Computed values

orthorhombic BaC2Ni [Amm2, orthorhombic] by r2SCAN meta-GGA => 1D u_rms(Ba) at 298 K 0.084 Å, 1D u_rms(Ni) at 298 K 0.074 Å, 1D u_rms(C) at 298 K 0.082 Å